Crystal & System & Functional & Remark & Thermodynamically stable charge state for all Fermi levels in the gap of amorphous In2O3 [e] \\
\hline
an O vacancy near the interface of amorphous HfO2 on amorphous In2O3 & 3.2 Å into the amorphous HfO2 from interface 1, at a site bonded to 3 Hf & TASK & one site in one model; shallow levels aren't counted; the defect moves or rebonds away from this site; a nearby site is lower; a lower state of another sort isn't counted; a lower structure may be missing & 2 \\